{"formula": "amorphous InGaZnO4", "case": "reaction Ga-O + H2 → Ga-H + H-O of one molecule with one Ga-O bond, at one 2.11 Å bond picked as typical, with the attacked Ga bonded to 5 O, and the leaving O to 1 Zn, 2 In and 1 Ga at angles of 98°, 110° and 139° to the bond, before the molecule comes", "xc": "r2SCAN+rVV10", "remark": "a learned potential made the glass", "Bader atomic charge Q of the attacked gallium centre [e]": 1.94, "Bader charge on the leaving O atom [e]": -1.28}